Compound  Case  Method  Remark  Enthalpy of reaction at 298 K [eV]
the reaction Ru(EtCp)(dmpd)(g) + 14 (CH3)2NNH2(g) → Ru(s) + 14 CH3NCH2(g) + 14 HCN(g) + 24 H2(g)  dmpd: 2,4-dimethylpentadienyl  ωB97M-V with measured sublimation enthalpies  this method missed its lab check  20.00
reaction Al(CH3CH(CH2)CH3)3(g) + 1/2 [NiCl2]2(g) → Ni(s) + Al(CH3CH(CH2)CH3)Cl2(g) + 2 CH3C(CH2)CH3(g) + H2(g)  -  ωB97M-V with measured sublimation enthalpies  this method missed its lab check  -1.48